crystal  space group  system  method  result
cubic CuUBa$_{2}$S$_{6}$  Fm$\bar{3}$m, #225  -  SevenNet-l3i5 (machine-learned potential)  cell volume per atom 24.7 Å³/atom
monoclinic Al$_{2}$Fe$_{8}$Si  C2/m, #12  spin polarization neglected  r²SCAN  DOS within ~0.4 eV of E$_{F}$ 1.363 states/eV per atom